formula	space group	functional	C44 [GPa]	largest on-site spin moment [Bohr magnetons]	isotropic Poisson ratio (VRH)	vL (polycrystal) [km s⁻¹]	polycrystalline shear wave velocity [km s⁻¹]	Debye temperature from elastic constants [K]
V4CuTe8	F-43m, No. 216	PBEsol	23.22	1.510	0.318	3.631	1.877	217.6